{"formula": "Ge3Si2", "sg": "R3m", "case": "(0001) biaxial strain, ε_∥ = -2.4%, ε_⊥ = 0", "xc": "PET-OMAD-S (machine-learned potential)", "strain energy per atom [meV per atom]": 14.99, "direction-averaged in-plane stress σ_ip (positive for tension) [GPa]": -4.928}
{"formula": "Hf2ZrNbO8", "sg": "Amm2", "case": "-0.5% biaxial strain in the (010) plane", "xc": "DFT (PBEsol)", "strain energy per atom [meV per atom]": 0.642, "direction-averaged in-plane stress σ_ip (positive for tension) [GPa]": -1.579}
{"formula": "mullite-type Bi2Al4O9", "case": "+1% isotropic strain within the (001) plane", "xc": "DFT (PBEsol)", "strain energy per atom [meV per atom]": 1.494, "direction-averaged in-plane stress σ_ip (positive for tension) [GPa]": 2.303}
{"formula": "rock salt titanium(III) nitride", "case": "(110) biaxial strain, ε_∥ = +2%, ε_⊥ = 0", "xc": "GFN1-xTB (tight binding)", "strain energy per atom [meV per atom]": 12.63, "direction-averaged in-plane stress σ_ip (positive for tension) [GPa]": 9.897}
{"formula": "dicesium tin hexaiodide double perovskite", "case": "uniaxially strained by -2% along [001]", "xc": "DFT (PBEsol)", "strain energy per atom [meV per atom]": 0.385, "tension-positive uniaxial stress [GPa]": -0.157}
{"formula": "Cu2O", "sg": "Pn-3m", "case": "+4.5% uniaxial strain along [110]", "xc": "PBE+D4", "strain energy per atom [meV per atom]": 1.262, "tension-positive uniaxial stress [GPa]": 0.755}
{"formula": "Ga2Al3P2As3", "sg": "R3m", "case": "+2% uniaxial strain along [1-100]", "xc": "MACE-MPA-0+D3(BJ) (machine-learned potential)", "strain energy per atom [meV per atom]": 2.813, "tension-positive uniaxial stress [GPa]": 2.094}
{"formula": "WMoTe4", "case": "sheet, +6% uniaxial strain along a shortest lattice vector, other dimensions held", "xc": "Stillinger-Weber (force field)", "strain energy per atom [meV per atom]": 32.86, "σ_2D (uniaxial, tensile positive) [N/m]": 4.544}
{"formula": "lanthanum aluminium oxide (LaAlO3)", "sg": "Imma", "case": "(001) biaxial strain, ε_∥ = +3.6%, ε_⊥ = 0", "xc": "MACE-MPA-0+D3(BJ) (machine-learned potential)", "strain energy per atom [meV per atom]": 38.83, "direction-averaged in-plane stress σ_ip (positive for tension) [GPa]": 14.51}
{"formula": "Sc2SeTe2", "case": "sheet, +2.4% uniaxial strain in its plane, at right angles to a shortest lattice vector", "xc": "MACE-MPA-0 (machine-learned potential)", "strain energy per atom [meV per atom]": 3.317, "σ_2D (uniaxial, tensile positive) [N/m]": 1.518}
{"formula": "α-caesium chloride", "sg": "Pm-3m", "case": "+1.5% isotropic strain within the (001) plane", "xc": "LAK", "strain energy per atom [meV per atom]": 1.993, "direction-averaged in-plane stress σ_ip (positive for tension) [GPa]": 0.670}
{"formula": "SnGeSi14", "sg": "P-42m", "case": "-4.5% uniaxial strain along [100]", "xc": "GFN1-xTB (tight binding)", "strain energy per atom [meV per atom]": 11.45, "tension-positive uniaxial stress [GPa]": -3.439}
{"formula": "HfPtSi2", "sg": "Pmc2_1", "case": "(010) biaxial strain, ε_∥ = -3.6%, ε_⊥ = 0", "xc": "PET-OMat-S (machine-learned potential)", "strain energy per atom [meV per atom]": 42.62, "direction-averaged in-plane stress σ_ip (positive for tension) [GPa]": -12.50}
{"formula": "vacancy-ordered double perovskite cesium hexachlorotellurate(IV)", "case": "(001) biaxial strain, ε_∥ = +2%, ε_⊥ = 0", "xc": "DFT (PBEsol)", "strain energy per atom [meV per atom]": 1.296, "direction-averaged in-plane stress σ_ip (positive for tension) [GPa]": 0.431}
{"formula": "Mg5CdO6", "sg": "C2/m", "case": "+0.75% isotropic strain within the (001) plane", "xc": "PET-MAD-S 1.6 (machine-learned potential)", "strain energy per atom [meV per atom]": 1.250, "direction-averaged in-plane stress σ_ip (positive for tension) [GPa]": 2.598}
{"formula": "SiGe", "sg": "R3m", "case": "+0.8% biaxial strain in the (0001) plane", "xc": "Tersoff (force field)", "strain energy per atom [meV per atom]": 1.676, "direction-averaged in-plane stress σ_ip (positive for tension) [GPa]": 1.560}